DFT results

At the OFR2 level, VPt2Ge (I4/mmm) (remark: not the ground state) shows a N(E) within ~0.2 eV of EF of 0.575 states/eV per atom, a ⟨vF⟩ of 4.587 10⁵ m/s, a near-EF spin polarization of 6.12 % and a largest atomic spin magnetic moment of 1.268 Bohr magnetons.
At the HSE level, Hf4Mo (R-3m) shows a N(E) within ~0.2 eV of EF of 0.530 states/eV per atom.
At the optPBE-vdW level, Na2ScTiO4 (P2/m) (remark: doubtful) shows a N(E) within ~0.2 eV of EF of 0.374 states/eV per atom.
At the r²SCAN level, MgScAl6 (P4/mmm) ((001) biaxial strain, ε = +0.5%) shows a N(E) within ~0.2 eV of EF of 0.372 states/eV per atom, a strain-induced change in total energy of 0.579 meV per atom and a mean in-plane normal stress in the tension-positive convention of 0.943 GPa.
According to r²SCAN, In5PBi2Sb2 (I-4m2) has a N(E) within ~0.2 eV of EF of 0.041 states/eV per atom.
At the GGA-PBEsol level, ordered Hf0.5Zr0.5B2 (P6/mmm) ((10-10) biaxial strain, ε = -1%) shows a N(E) within ~0.2 eV of EF of 0.101 states/eV per atom, a strain-induced change in total energy of 4.125 meV per atom and a mean in-plane normal stress in the tension-positive convention of -6.622 GPa.
According to GGA-PBEsol, A15 V3Pt (under uniaxial strain of -3% in the [111] direction) has a N(E) within ~0.2 eV of EF of 1.400 states/eV per atom, a strain-induced change in total energy of 9.152 meV per atom and a uniaxial stress (tension positive) of -7.254 GPa.
At the WC level, B2 HfRu (Pm-3m) shows a N(E) within ~0.2 eV of EF of 0.235 states/eV per atom, a ⟨vF⟩ of 7.027 10⁵ m/s, a G_Hill of 105.5 GPa, a Hill Young's modulus EH of 272.6 GPa, a single-crystal elastic constant C11 of 406.7 GPa and a single-crystal elastic constant C12 of 124.2 GPa.